At the PBEsol+DMFT level, CaMoAsO6 (P312) shows a largest long-lived d-shell local moment in the paramagnetic state of 0.655 μ_B, a largest unscreened (instantaneous) d-shell local moment of 1.633 μ_B and an effective mass enhancement of 2.032.
According to PBEsol+DMFT, rhombohedral CuLaO3 (-1.2% strain applied along the [0001] axis) has a largest long-lived d-shell local moment in the paramagnetic state of 0.112 μ_B, a largest unscreened (instantaneous) d-shell local moment of 0.940 μ_B and an effective mass enhancement of 1.312.